Simulation summary

Calculations on Au_Mo in free-standing monolayer 2H-MoS$_{2}$ with r2SCAN+rVV10 yield a most stable charge with Fermi level in mid gap of 0.00 e.
With rev-vdW-DF2, we obtain for Sc_W in free-standing monolayer 2H-WSe$_{2}$ (remark: a further charge may be stable) a most stable charge with Fermi level in mid gap of -1 e.